compound & symmetry & system & functional & result & measured \\
\hline
zinc-blende SiGe & F-43m & (110) surface, 5.9 Å film, hydrogen-capped & HSE06@PBE & calculated band gap 2.17 eV & Si0.5Ge0.5 (alloy, amorphous): optical gap 1.45 eV (film, hydrogenated a-Si,Ge:H, about 50 at.% Ge, glow discharge, Tauc plot) \\
Pd2IrNiSi8 & P2/m & - & r²SCAN & density 6.365 g/cm³; mean distance to the nearest neighbour 2.392 Å; lattice constant a 6.837 Å; lattice constant b 4.014 Å; lattice constant c 6.881 Å; β of the conventional cell 108.0 ° & - \\
orthorhombic hafnium orthosilicate & Cmmm & (010) surface plane, t$_{film}$ = 9.8 Å & GGA-PBEsol & surface energy 1.50 J/m2 & - \\
rhombohedral caesium dichloroiodide & R$\bar{3}$m & (11$\bar{2}$0) surface plane, t$_{film}$ = 9.0 Å & DFT-LDA & electron affinity 3.90 eV & - \\
orthorhombic NbTiSi$_{4}$ & Amm2 & (010) surface plane, t$_{film}$ = 5.3 Å & GGA-PBEsol & surface energy 2.19 J/m2 & - \\
tetragonal ditungsten boride & I4/mcm & (101) surface plane, t$_{film}$ = 9.0 Å & DFT-LDA & calculated band gap 0.00 eV & bulk W2B (I4/mcm): band gap 0 eV (a metal, no gap) \\
tetragonal BiSn & I$\bar{4}$m2 & (100) surface plane, t$_{film}$ = 15.5 Å & PET-OMAD-S (machine-learned potential) & surface energy 0.33 J/m2 & - \\
SiGeC2 & P31m & - & GGA-PBEsol & volume 11.5 Å³/atom & - \\